First-principles data

formula	system	theory	remark	O 1s binding energy shift in the initial-state approximation, relative to the O mean in the pristine film [eV]	initial-state O 1s core-level binding energy shift relative to the same atom in the defect-free structure [eV]
amorphous InGaZnO4 quenched at 270 K/ps	O atom (bonded to 2 In and 1 Zn; 3.73 Å from the defect) at an O vacancy (charge 0; the missing O was bonded to 2 In and 1 Zn; nearest metals Zn at 1.7 Å, In at 1.8 Å, In at 2.3 Å, Ga at 3.2 Å and Ga at 3.2 Å)	r2SCAN meta-GGA	not checked against measurements; a learned potential made the glass; with the core hole its sign may differ	-0.70	-0.29